Calculated properties

AlNb$_{2}$ZrC$_{2}$ in #63 by DFT (r2SCAN) => formation energy from the elements -0.72 eV/atom
RuY$_{4}$As$_{3}$ in #221 by DFT (r2SCAN) => formation energy from the elements -1.14 eV/atom
Zr$_{8}$Sc$_{4}$CsN$_{15}$ in #12 by DFT (r2SCAN) => formation energy from the elements -1.82 eV/atom
LaYScAlO6 in Pc by DFT (r2SCAN) => formation energy from the elements -3.70 eV/atom
Zr$_{3}$P in #62 by DFT-PBEsol => formation energy from the elements -0.92 eV/atom
Tl5Pb2Cd6Te5F11 in P-4m2, no spin by r²SCAN+rVV10 => formation energy from the elements -1.60 eV/atom
Al$_{15}$Nb$_{2}$TaZr$_{2}$ in #139 by DFT (r2SCAN) => formation energy from the elements -0.44 eV/atom
Nb$_{3}$Y$_{2}$Si$_{4}$ in #62 by DFT (r2SCAN) => formation energy from the elements -0.87 eV/atom
Ta4CN3 in P-6m2 by DFT (r2SCAN) => formation energy from the elements -1.08 eV/atom
ReZrSi in #189 by DFT (r2SCAN) => formation energy from the elements -0.83 eV/atom
KC$_{9}$ in #189 by DFT (r2SCAN) => formation energy from the elements -0.03 eV/atom
TlSe in #225 by r²SCAN+rVV10 => formation energy from the elements -0.34 eV/atom; vs experimental value: TlSe (I4/mcm): formation enthalpy = -14.57 kcal/mol (298 K)
Ga$_{4}$Ni$_{8}$N in #123 by DFT (r2SCAN) => formation energy from the elements -0.25 eV/atom
Sn$_{3}$PbO$_{8}$ in #10 by DFT (r2SCAN) => formation energy from the elements -1.63 eV/atom
Ti14Sn2O3 in C2/m by DFT (r2SCAN) => formation energy from the elements -1.09 eV/atom
Be$_{2}$PtIr in #225 by DFT (r2SCAN) => formation energy from the elements -0.74 eV/atom
RuW$_{6}$C$_{7}$ in #187 by DFT-PBEsol => formation energy from the elements -0.10 eV/atom
SrTl$_{2}$O$_{4}$ in #62 by DFT (r2SCAN) => formation energy from the elements -1.49 eV/atom
RhHf$_{2}$Li in #225 by DFT-PBEsol => formation energy from the elements -0.32 eV/atom
Cd$_{9}$O$_{2}$S$_{7}$ in #115 by DFT (r2SCAN) => formation energy from the elements -0.87 eV/atom
Fe11Co7Al2 in P4/mmm by DFT (r2SCAN) => formation energy from the elements -0.22 eV/atom
L21 VRu$_{2}$Ge by DFT (r2SCAN) => formation energy from the elements -0.42 eV/atom
Ti3Si in P42/n by DFT (r2SCAN) => formation energy from the elements -0.53 eV/atom
Bi$_{2}$Ca$_{4}$O$_{9}$ in #155 by DFT (r2SCAN) => formation energy from the elements -2.22 eV/atom